At the r²SCAN level, an O atom (bonded to 2 In and 2 Zn; 2.80 Å from the defect) at an O vacancy holding two H (charge +2; as one H on metal and a hydroxyl; the missing O was bonded to 2 In, 1 Ga and 1 Zn; nearest metals Ga at 1.9 Å, Zn at 2.1 Å, In at 2.3 Å, In at 2.5 Å and Zn at 3.3 Å) in a-InGaZnO4 model prepared by cooling at 3 K/ps (remark: not checked against measurements; a learned potential made the glass; without the cell's charged background, about 0.2 eV higher per unit of positive charge; with the core hole its sign may differ) shows an initial-state O 1s binding-energy shift (relative to its element's mean in the defect-free film) of 0.72 eV and an initial-state O 1s binding-energy shift (relative to the same atom without the defect) of 0.39 eV.